Simulation summary

Compound; Space group; System; Functional; Work function [eV]
TiSnSe4; P2/m; 2D form, 2 layers; vdW-DF2; 6.1
TaNbN2; Imm2; (100) surface, 4.4 Å film; WC; 3.7
TiMo3N2; Imm2; (010) surface, 8.4 Å film; PBEsol; 3.9
NiFe; Cmmm; (010) surface, 10.8 Å film; PBE; 4.6
HfMoN2; P-6m2; (11-20) surface, 3.6 Å film; PBE; 3.1
Rb2SbCl6; -; thin film exposing the (111) face, about 12 Å thick, with K for the outermost Rb; WC; 5.3
Li5Mg; P-62m; (10-10) surface, 9.1 Å film; PBEsol; 3.0
MnAs; Pnma; (001) surface, 11.9 Å film; rev-vdW-DF2; 4.9
WMoTe4; Pmn21; 2D form, 1 layer; PBE; 4.4
PtNiGeSi; P21/m; (010) surface, 5.4 Å film; PBE; 4.7
Co2GeSi; P21; (100) surface, 4.5 Å film; PBE; 4.3
WCTe; Cmc21; 2D form, 1 layer; PBE+D3(BJ); 4.2